DFT results

crystal & symmetry & case & functional & DOS within ~0.2 eV of E$_{F}$ [states/eV per atom] & spin polarization ratio near the Fermi energy [%] & largest atomic spin magnetic moment [μB] & E$_{strained}$ − E$_{unstrained}$ [meV atom⁻¹] & σ$_{shear}$ [GPa] \\
\hline
orthorhombic Co1 Fe6 Ni1 & #65 & +6.75% [010]/[100] shear strain & PBEsol & 0.981 & -9.73 & 2.437 & 21.94 & 9.785 \\